First-principles data

NbTeCl3OF4 [Cm]
functional: HSE06 hybrid DFT
calculated band gap: 4.93 eV